HSE06 gives Ba4Hf3O10 (I4/mmm) a volume of 15 Å^3/atom.

r2SCAN gives AlFe6Ge (P4/mmm, #123) a net magnetic moment μ of 1.8 μB/atom.

r2SCAN gives AlTi4Zn3 (Pmmm, #47) a lowest plasma frequency ωp along any direction of 3.00 eV, a ħω_p (largest principal component) of 4.68 eV, a plasma frequency for light polarized along a of 3.00 eV, an unscreened plasma frequency along b of 4.68 eV, a plasma frequency for light polarized along c of 4.35 eV and a root-mean-square Fermi speed ⟨v_F²⟩^(1/2) of 4.67 10⁵ m/s.

G0W0 with spin-orbit coupling gives hexagonal GaO3Y (P6_3cm, #185) a calculated energy band gap of 5.4 eV.

r2SCAN gives the (100) facet of NaCl-type LaP an ionization potential (IP) of 3.8 eV.

the relaxation of a second structure type (r2SCAN+rVV10) gives GaKTe2 (I-42d, #122) a calculated Kohn–Sham gap of the α-NaFeO2-type polymorph of 0.00 eV.

HSE06 predicts that La2MgO4 (Cmce, #64) has a calculated minimum direct band gap of 4.85 eV, a ρ of 6.34 g/cm³ and an energy above the lowest-energy combination of other phases of 58 meV/atom.

r2SCAN gives Rb2AsS3 (C2/m) a ρ of 2.74 g/cm³, an energy above the lowest-energy combination of other phases of 35 meV/atom and a cohesive energy Ec of 3.14 eV/atom.

HSE06 predicts that AlNa3Te3 (P2_1/c, #14) has a calculated minimum direct band gap of 2.99 eV.

r2SCAN predicts that Ag3F14Zr2 (C2/m, #12) has a formation energy of -2.7 eV/atom.

the RPA on the bulk modulus (on r2SCAN's orbitals) gives Y3PbC (Pm-3m) a bulk modulus in the random-phase approximation of 94.9 GPa.

r2SCAN gives TaMo7 (Immm) a formation energy of -0.1 eV/atom.